- ordered CaIr2Ga1.5Al0.5 (space group P-4m2): r²SCAN Ca 3d PDOS at E_F (states/eV/Ca atom) 0.14, Ir 5d PDOS at E_F (states/eV/Ir atom) 0.35, Ga 4s PDOS at E_F (states/eV/Ga atom) 0.050, Ga 4p PDOS at E_F (states/eV/Ga atom) 0.26, Al 3p PDOS at E_F (states/eV/Al atom) 0.23
- ZrNi4Rh (space group F-43m): r²SCAN Zr 4d PDOS at E_F (states/eV/Zr atom) 0.47, Ni 3d PDOS at E_F (states/eV/Ni atom) 0.83, Rh 4d PDOS at E_F (states/eV/Rh atom) 0.95
- Cu2PtSi (space group Immm): r²SCAN Cu 3d PDOS at E_F (states/eV/Cu atom) 0.097, Pt 5d PDOS at E_F (states/eV/Pt atom) 0.16, Si 3p PDOS at E_F (states/eV/Si atom) 0.31
- FeCo5Zn2B2 (space group P4/mbm): r²SCAN Fe 3d PDOS at E_F (states/eV/Fe atom) 0.17, Co 3d PDOS at E_F (states/eV/Co atom) 0.65, Zn 3d PDOS at E_F (states/eV/Zn atom) 0.019, B 2p PDOS at E_F (states/eV/B atom) 0.19
- TiNbC2 (space group R-3m): r²SCAN Ti 3d PDOS at E_F (states/eV/Ti atom) 0.38, Nb 4d PDOS at E_F (states/eV/Nb atom) 0.47, C 2p PDOS at E_F (states/eV/C atom) 0.16
- VWMo (space group C2/m): r²SCAN V 3d PDOS at E_F (states/eV/V atom) 0.61, W 5d PDOS at E_F (states/eV/W atom) 0.30, Mo 4d PDOS at E_F (states/eV/Mo atom) 0.30
- La2Zn5Al3 (space group P-4m2): r²SCAN La 5d PDOS at E_F (states/eV/La atom) 0.93, La 4f PDOS at E_F (states/eV/La atom) 0.086, Zn 3d PDOS at E_F (states/eV/Zn atom) 0.010, Al 3p PDOS at E_F (states/eV/Al atom) 0.23
- HfCuGaAl (space group Pmmm): r²SCAN Hf 5d PDOS at E_F (states/eV/Hf atom) 0.66, Cu 3d PDOS at E_F (states/eV/Cu atom) 0.12, Ga 4s PDOS at E_F (states/eV/Ga atom) 0.011, Ga 4p PDOS at E_F (states/eV/Ga atom) 0.14, Al 3p PDOS at E_F (states/eV/Al atom) 0.16